Simulation summary

With DFT (PBEsol), we obtain for cubic V3Zn (Pm-3m, no. 221) (FM state) (remark: doubtful) a net magnetic moment of 0.1 μB/atom.
With DFT (PBEsol), we obtain for hexagonal Sn2GePb (P-6m2, no. 187) ((10-10)-plane biaxial strain: +1.6%) a density of states within about 0.2 eV of the Fermi level of 0.202 states/eV per atom, an energy relative to the unstrained cell of 3.619 meV/atom and a mean in-plane stress, positive in tension of 1.159 GPa.
Calculations on monoclinic Sn8S4SeTe3 (C2/m, no. 12) (uniaxial [001] strain of -2%) with DFT (PBEsol) yield a volume of 26 Å³/atom.
With r2SCAN meta-GGA, we obtain for cubic LiLuNiPb (F-43m, no. 216) ((001)-plane biaxial strain: +1%) (remark: doubtful) a mean electron effective mass of 0.64 m_e.
With DFT-LDA, we obtain for a sheet of PbI2 (+0.5% biaxial strain in its plane) a mean electron effective mass of 0.23 m_e.
With DFT-LDA, we obtain for tetragonal NbRu5Al4 (P4/mmm, no. 123) a volume of 14 Å³/atom.
With DFT-LDA, we obtain for rhombohedral Y2IrPd3 (R-3m, no. 166) (at 4 gigapascals) a density of states within about 0.2 eV of the Fermi level of 0.762 states/eV per atom.
With DFT (PBEsol), we obtain for hexagonal LiVTe2 (P63/mmc, no. 194) a volume of 21 Å³/atom.
With r²SCAN+D3(BJ), we obtain for triclinic C6H5ClN2 (P-1, no. 2) (remark: without LO-TO splitting) a highest zone-center phonon frequency of 3238 cm-1.
With PET-MAD-S 1.6 (machine-learned potential), we obtain for NaBrF6 (R-3m) a volume of 15 Å³/atom.
Calculations on monoclinic Mo2ReS4Se2 (Cm, no. 8) (at 4 gigapascals) with r²SCAN+D3(BJ) yield a longest distance from Mo to its first shell of neighbours of 2.514 Å and a change in volume of -7.107 %.
Calculations on Mg4LaAl3 (P4/mmm) with HSE06 hybrid DFT yield a volume of 24 Å³/atom.
With HSE06 hybrid DFT, we obtain for tetragonal Hf2Cu2AlSiAs2 (P-4m2, no. 115) a density of states within about 0.2 eV of the Fermi level of 0.169 states/eV per atom.
Calculations on tetragonal Lu3O4Br (P4/mmm, no. 123) with r2SCAN meta-GGA yield a volume of 16 Å³/atom.
Calculations on tetragonal Sr2CuMn3P4 (P-4m2, no. 115) with PET-OMat-S (machine-learned potential) yield a lowest optical phonon at the zone centre (negative if imaginary) of -82.03 cm⁻¹.
Calculations on FeAg2Al3Ga3 (P-62m) with MACE-MPA-0 (machine-learned potential) (remark: without LO-TO splitting) yield a highest zone-center phonon frequency of 293 cm-1.
With DFT (PBEsol), we obtain for CaHfN2 (P4/nmm) a theoretical smallest direct gap of 1.673 eV.
With HSE06 hybrid DFT, we obtain for CoAg (R-3m) (at 2 GPa) a density of states within about 0.2 eV of the Fermi level of 0.473 states/eV per atom, a spin polarisation near the Fermi level of -54.31 % and a largest spin moment on one atom of 2.206 μB.
With PET-MAD-S 1.6 (machine-learned potential), we obtain for triclinic W2Ru4IrPt (P1, no. 1) a formation energy of -0.3 eV/atom.
Calculations on Ca2Au6In (Fm-3m) with DFT (PBEsol) yield a formation energy of -0.4 eV/atom.
With PET-OMat-S (machine-learned potential), we obtain for hexagonal LaNiGe (P63/mmc, no. 194) (remark: without LO-TO splitting) a highest zone-center phonon frequency of 230 cm-1.
Calculations on litharge (PbO) (uniaxial [100] strain of -2%) with HSE06 hybrid DFT yield a theoretical band gap of 1.9 eV. Experimentally, unstrained PbO (α-PbO litharge, tetragonal, P4/nmm) has a band gap of 1.92 eV.
Calculations on trigonal Ti2SnSe6 (P-31m, no. 162) with rev-vdW-DF2 yield a theoretical band gap of 0.0 eV.
With PET-OMat-S (machine-learned potential), we obtain for orthorhombic Hf2ZrVN4 (Pmmm, no. 47) (keeping the Hf2ZrTiN4 lattice) a shear modulus (Hill average) of 121.3 GPa, a Young's modulus (Hill average) of 310.1 GPa, a Poisson's ratio (Hill average) of 0.279, a longitudinal speed of sound in a polycrystal of 6.229 km/s, a transverse speed of sound in a polycrystal of 3.451 km/s and an elastic Debye temperature of 509.8 K.